Calculated properties

B2GP-PLYP-D3(BJ)//ωB97X-D3(BJ) run on AlCl + PH3 dissociation channel of the isolated AlCl(PH3) molecule (remark: not checked against measurements) finished: energy required to break the bond at T = 0 K = 0.13 eV
CCSD(T)//ωB97X-D3(BJ) run on gas-phase dissociation InMe(nPr) → InMe + nPr (remark: not checked against measurements) finished: energy required to break the bond at T = 0 K = 0.90 eV
ωB97M-V//ωB97X-D3(BJ) run on gas-phase dissociation In(vinyl)2 → In(vinyl) + C2H3 (remark: not checked against measurements) finished: energy required to break the bond at T = 0 K = 1.41 eV
r2SCAN-D4//ωB97X-D3(BJ) run on gas-phase dissociation Rh(MeCp)(CO) → Rh(CO) + MeCp (remark: not checked against measurements; a ground state's spin is unsure) finished: energy required to break the bond at T = 0 K = 3.03 eV
ωB97M-V//ωB97X-D3(BJ) run on the gas-phase dissociation Mo(EtCp)(CO)(NO) → Mo(EtCp)(CO) + NO (remark: not checked against measurements; far from the other functionals) finished: energy required to break the bond at T = 0 K = 3.01 eV
CCSD(T)//ωB97X-D3(BJ) run on dissociation of SiF(OH)3 into Si(OH)3 and F in the gas phase (remark: not checked against measurements) finished: energy required to break the bond at T = 0 K = 7.10 eV
B2GP-PLYP-D3(BJ)//ωB97X-D3(BJ) run on gas-phase dissociation AsH2(OtBu) → AsH2 + OtBu (remark: not checked against measurements) finished: energy required to break the bond at T = 0 K = 2.85 eV
ωB97M-V//ωB97X-D3(BJ) run on the gas-phase dissociation CS2 → CS + S (remark: not checked against measurements) finished: energy required to break the bond at T = 0 K = 4.59 eV
r2SCAN-D4//ωB97X-D3(BJ) run on the gas-phase dissociation YH(OMe)2 → Y(OMe)2 + H (remark: not checked against measurements) finished: energy required to break the bond at T = 0 K = 2.80 eV
r2SCAN-D4//ωB97X-D3(BJ) run on gas-phase dissociation ScCl3(SMe2) → ScCl3 + Me2S (remark: not checked against measurements) finished: energy required to break the bond at T = 0 K = 1.36 eV
CCSD(T)//ωB97X-D3(BJ) run on dissociation of SiCl2(NH2) into SiCl(NH2) and Cl in the gas phase (remark: not checked against measurements) finished: energy required to break the bond at T = 0 K = 2.64 eV
PBE0-D3(BJ)//ωB97X-D3(BJ) run on gas-phase dissociation SeCl(OEt) → Se(OEt) + Cl (remark: not checked against measurements) finished: energy required to break the bond at T = 0 K = 2.69 eV